Computed values

r²SCAN gives the neutral Nb vacancy in ordered Ta0.5Nb0.5C (Pmma, #51) (relative to the pure elements, supercell of 32 atoms) (remark: doubtful: it includes the strain energy of another functional's geometry) a defect formation energy of 4.94 eV.

PET-OMAD-S (machine-learned potential) predicts that the neutral Zr vacancy (site 1 of 2) in ordered Hf0.4Zr0.6N (C2/m, #12) (relative to the pure elements, supercell of 30 atoms) has a defect formation energy of 2.93 eV.

r²SCAN predicts that a neutral Hf vacancy (site 1 of 2) in Hf4WC5 (R-3m) (30-atom cell, from the pure elements) (remark: doubtful: it includes the strain energy of another functional's geometry) has a defect formation energy of 7.49 eV.

r2SCAN+D3(BJ) gives the neutral W vacancy (site 2 of 3) in ordered W0.75Mo0.25S2 (Pmm2, #25) (relative to the pure elements, supercell of 24 atoms) a defect formation energy of 6.61 eV.

GGA-PBE gives a neutral Ge interstitial in SnSi5Ge5C (Pm) (24-atom cell, from the pure elements) (remark: doubtful: it includes the strain energy of another functional's geometry) a defect formation energy of 1.25 eV.

PBE+D3 predicts that the neutral Si vacancy (site 4 of 4) in ordered Sn0.2Si0.8C (Cm, #8) (relative to the pure elements, supercell of 30 atoms) (remark: doubtful: it includes the strain energy of another functional's geometry) has a defect formation energy of 7.89 eV.

PET-OMat-S (machine-learned potential) predicts that the neutral Ti vacancy (next to 8 Al, 2 Ta and 2 Ti) in TiTaAl2 (C2/m, #12) (relative to the pure elements, supercell of 36 atoms) has a defect formation energy of 2.03 eV.

r2SCAN+rVV10 gives a neutral C interstitial in YCI (C2/m, #12) (relative to the pure elements, supercell of 24 atoms) (remark: doubtful: it includes the strain energy of another functional's geometry) a defect formation energy of 1.87 eV.